{"compound": "short-circuited Pt(111)/Hf0.5Zr0.5O2(111)/Pt(111) capacitor with the film in the ferroelectric Pca2_1 phase", "system": "6 cation planes thick, ordered alloy, fcc Pt strained to fit the film, abrupt single-domain model, polarization counted from cubic fluorite, with 1/2 H added for each outermost cation at its top interface", "method": "r2SCAN+rVV10", "remark": "not checked against measurements; an electrode reconstructed", "ΔΦ_Bn (mean of top and bottom interfaces, up minus down polarization) [eV]": 0.07, "energy per unit area for upward polarization relative to downward [J m-2]": 0.06, "top-electrode voltage at which both polarization states are equally stable (to first order) [V]": -0.09}
{"compound": "a shorted capacitor of wurtzite Al0.67Sc0.33N (0001) between Ti-ended TiN(111) electrodes", "system": "8 cation planes thick, ordered alloy with zigzag chains of the rarer cation, rock-salt TiN strained to fit the film, abrupt single-domain model, with 1/3 H added for each outermost cation at its top interface", "method": "TASK on r2SCAN+rVV10 geometries", "remark": "not checked against measurements; the electrode is strained by up to 5.6%", "ΔΦ_Bn (mean of top and bottom interfaces, up minus down polarization) [eV]": -0.21}